With PBEsol, we obtain for a slab model of the (110) surface of RhPd (about 8 Å thick ({100} on the underlying cubic axes)) an a-axis lattice constant of 3.801 angstrom, a unit-cell parameter b of 3.839 angstrom, a mean nearest-neighbour (NN) spacing of 2.650 angstrom and a thickness d from the bottommost to the topmost atom of 5.826 angstrom.
Calculations on a sheet of VTeSe [P3m1] (2 layers) with PBE+D3(BJ) yield a mean nearest-neighbour (NN) spacing of 2.546 angstrom, a thickness d from the bottommost to the topmost atom of 9.577 angstrom and an average spacing between neighboring layers of 6.263 angstrom.
With WC, we obtain for the (110) surface of zinc-blende GaN [F-43m] (11.3 Å film) a computed smallest direct gap of 1.490 eV. When bulk GaN (zincblende, F-43m) is measured, the band gap is 3.3 eV (0 K, direct).
With PBE, we obtain for monoclinic Tl3AsSe2S [Cm] an electron effective mass m* of 0.36 m_e.
Calculations on a (100)-oriented surface of monoclinic ordered Sn0.5Si0.5O2 [P2_1] (13.9 Å film) with PBE yield a mean nearest-neighbour (NN) spacing of 1.694 angstrom, a height difference between the highest and lowest nuclei in the film of 11.70 angstrom and a minimum distance between any two atoms of 1.608 angstrom.
With PBE, we obtain for a (100)-oriented surface of tetragonal HfWTe8 [P422] (19.8 Å film) a workfunction of 4.83 eV.
Calculations on V(Si)^0 (site 4 of 5) in orthorhombic ordered Si0.5Ge0.4Sn0.1 [Imm2] (50-atom cell, from the pure elements) with r2SCAN yield an E_form of 1.02 eV.
Calculations on the (100) surface of FeB-type TiSi [Pnma] (13.1 Å film) with PBE yield a density of states within about 0.2 eV of the Fermi energy of 0.558 states/eV per atom.
With PBE, we obtain for monoclinic Y2Lu2O3S3 [Pm] a computed electronic band gap of 2.18 eV.
Calculations on monoclinic ordered ThSe0.5S2.5 [Pm] with mBJ (remark: doubtful) yield an electron effective mass m* of 0.63 m_e.
With PBE, we obtain for monoclinic ordered AlAs0.75P0.25 [Pm] a Hill-averaged shear modulus GH of 36.99 GPa, a Young's modulus (Voigt–Reuss–Hill average) of 92.99 GPa, a maximum zone-centre vibrational frequency of the computational cell of 400.4 cm⁻¹, a mixing enthalpy with respect to R-3m AlP and R-3m AlAs of 10.03 meV atom⁻¹, a Poisson's ratio (Hill) of 0.257 and an empirically predicted hardness HV of 5.586 GPa.
With LDA, we obtain for H(i)^0 in tetragonal Ti2AlCu [P4/mmm] (32-atom cell, from the pure elements) (remark: doubtful: it includes the strain energy of another functional's geometry) an E_form of -0.75 eV.
With PBE, we obtain for a (001)-oriented surface of cubic PtSnS [P2_13] (9.2 Å film) a specific surface energy of 0.87 J m⁻².
With PBE, we obtain for rhombohedral MnSnCl6 [R3] a computed electronic band gap of 1.06 eV.
Calculations on an isolated sheet of orthorhombic ordered InSe0.75S0.25 [Pmn2_1] (2 layers) with HSE06@PBE (remark: doubtful) yield an electron affinity (EA) of 4.46 eV.
Calculations on the (110) surface of rock-salt LaSb [Fm-3m] (9.1 Å film) with PBEsol yield a workfunction of 3.57 eV.
With HSE06, we obtain for a (11-20)-oriented surface of trigonal ordered Cd0.5Hg0.5Se [P3m1] (4.4 Å film) a computed electronic band gap of 2.53 eV.
Calculations on rhombohedral Zr3CN [R3c] with r2SCAN yield an a-axis lattice constant of 5.699 angstrom and a lattice parameter c of 15.96 angstrom.
With HSE06, we obtain for a (110)-oriented surface of coloradoite (mercury telluride) (7.0 Å film) a VBM depth below vacuum of 5.41 eV. Experiment gives HgTe (F-43m) an ionisation energy of 5.5 eV (photoelectric threshold).
Calculations on monoclinic YScAl4N6 [Cm] with SCAN (remark: doubtful: it includes the strain energy of another functional's geometry) yield a mixing enthalpy with respect to C2/m YSc5N6 and C2/m YAl5N6 of 75.46 meV atom⁻¹.
With PBE, we obtain for a (11-20)-oriented surface of trigonal ordered In0.5Ga0.5As0.5P0.5 [P3m1] (8.3 Å film) a specific surface energy of 0.47 J m⁻².
With HSE06@PBE, we obtain for the (11-20) surface of GaBP2 [R3m] (5.2 Å film) a computed smallest direct gap of 1.208 eV.
Calculations on a (11-20) film of GeTe (about 8 Å thick, with Sn for the outermost Ge) with HSE06 (remark: doubtful: the step to a band edge, which was taken from another method's bands, may not hold here) yield a computed electronic band gap of 0.65 eV.
With SevenNet-0 (machine-learned potential), we obtain for trigonal PdNiAgIn2 [P3m1] a K0 of 93 GPa.
Calculations on the (11-20) surface of Mg2SSe [P3m1] (10.4 Å film) with PBE yield a VBM depth below vacuum of 6.29 eV.
With LAK, we obtain for Al(Ge) in a sheet of ordered Sn0.5Ge0.5S0.5Se1.5 (25% Al) (remark: doubtful) a M_tot per cell of 0.301 μB and a highest spin moment of any atom of 0.034 μB.
Calculations on V(N)^0 in hexagonal ordered Na0.5Li0.5Ba3N [P-6m2] (30-atom cell, from the pure elements) with WC (remark: doubtful: it includes the strain energy of another functional's geometry) yield an E_form of 2.95 eV.
Calculations on a (110)-oriented surface of tetragonal lanthanum vanadate (5.3 Å film) with HSE06 yield an electron affinity (EA) of 3.27 eV.
Calculations on an isolated sheet of monoclinic ordered BiSbS0.5Te0.5Se2 [Pm] (1 layer) with PBE+D3(BJ) (remark: doubtful) yield an electron affinity (EA) of 4.96 eV.
Calculations on a (0001)-oriented surface of hexagonal tantalum disilicide (6.6 Å film) with PET-OMat-S (machine-learned potential) yield a specific surface energy of 1.97 J m⁻².
Calculations on a (11-20)-oriented surface of trigonal InGaAlSb3 [P3m1] (4.4 Å film) with PBE+D3(BJ) yield a specific surface energy of 0.53 J m⁻².
With LDA, we obtain for an isolated sheet of Si6As5P (remark: doubtful) an electron affinity (EA) of 3.83 eV.